Calculated properties

formula & space group & theory & net magnetization [μ_B/atom] \\
\hline
NbTe$_{2}$ & P$\bar{6}$m2 & r2SCAN+rVV10 & 0.14 \\
La$_{3}$PuO$_{8}$ & Cmcm & r2SCAN+U & 0.00 \\